Calculated properties

compound	symmetry	theory	result
In4Al3GaS4Se4	Pm	PBE+D3(BJ)	avg. distance from Ga to its 4 NNs 2.488 Å; avg. distance from Al to its 4 NNs 2.470 Å
ScIn3Ga2N6	Cm	PBEsol	avg. distance from Ga to its 4 NNs 1.998 Å
In4AlGaN6	Cm	PBE	avg. distance from Ga to its 4 NNs 1.999 Å; avg. distance from Al to its 4 NNs 1.947 Å
In2AlGa5As8	Cm	r2SCAN	avg. distance from Ga to its 4 NNs 2.479 Å; avg. distance from Al to its 4 NNs 2.467 Å
In2GaAl2N5	Cm	PBEsol	avg. distance from Ga to its 4 NNs 1.965 Å; avg. distance from In to its 4 NNs 2.141 Å
InAl4GaN6	Pm	PBE	avg. distance from Ga to its 4 NNs 1.982 Å; avg. distance from Al to its 4 NNs 1.923 Å
InAl2GaO6	Cm	PBEsol	avg. distance from Ga to its 4 NNs 1.995 Å; avg. distance from Al to its 4 NNs 1.785 Å
In3AlGa2N6	Cm	PBEsol	avg. distance from Ga to its 4 NNs 2.004 Å; avg. distance from Al to its 4 NNs 1.942 Å